Calculated properties

Formula & Method & Largest C-H bond length inside the adsorbate [angstrom] & C-C bond length of the adsorbed species [angstrom] \\
\hline
Al/Ir-terminated IrAl(110) with adsorbed C$_{2}$H$_{6}$ & rev-vdW-DF2 & 1.11 & 1.52 \\